Computed values

Calculations on Co4Cu (space group Cm) (-1% uniaxial strain along [100]) with SevenNet-0 (machine-learned potential) yield a strain-induced change in total energy of 0.562 meV per atom and a uniaxial stress (+ tensile, − compressive) of -1.637 GPa.

With PET-OMat-S (machine-learned potential), we obtain for Ti3TaAl8 (space group Imm2) (+2% biaxial strain in the (010) plane, other dimensions held) a strain-induced change in total energy of 9.632 meV per atom and an average in-plane stress (σxx + σyy)/2 (tensile > 0) of 4.644 GPa.

Calculations on Si2GeO6 (space group C222) (+2% biaxial strain in the (001) plane, other dimensions held) with rigid-ion Morse (force field) yield a strain-induced change in total energy of 9.722 meV per atom and an average in-plane stress (σxx + σyy)/2 (tensile > 0) of 5.065 GPa.

Calculations on gamma-TiCu (+1.5% biaxial strain in the (110) plane, other dimensions held) with PET-OMat-S (machine-learned potential) yield a strain-induced change in total energy of 5.594 meV per atom and an average in-plane stress (σxx + σyy)/2 (tensile > 0) of 4.029 GPa.

Calculations on Ba3 Nb2 O9 Sr1 (space group P-3m1) (+6.75% shear strain between [1-100] and [11-20]) with r2SCAN yield a strain-induced change in total energy of 14.03 meV per atom and a τ_shear of 4.157 GPa.

Calculations on SiGe (space group Cm) (+1.5% uniaxial strain along [100]) with PBEsol yield a strain-induced change in total energy of 2.530 meV per atom and a uniaxial stress (+ tensile, − compressive) of 2.343 GPa.

With PET-OMAD-S+D3(BJ) (machine-learned potential), we obtain for Ga2 S1 Se1 (space group P-6m2) (-1% uniaxial strain along [1-100]) a strain-induced change in total energy of 0.687 meV per atom and a uniaxial stress (+ tensile, − compressive) of -1.041 GPa.

Calculations on C1 Hf4 N1 (space group I-4m2) (-1.5% biaxial strain in the (001) plane) with PET-OMat-S (machine-learned potential) yield a strain-induced change in total energy of 9.528 meV per atom and an average in-plane stress (σxx + σyy)/2 (tensile > 0) of -6.490 GPa.